Computed values

Within r2SCAN+rVV10, the ligand transfer F* + SiF2Cl2 → Cl* + SiF3Cl, which hands Cl to a top Li atom (originally bonded to 5 F) on LiF(100) (1.18 nm² cell) is found to have a bond distance of the new Cl–Li bond in the final state of 2.37 angstrom.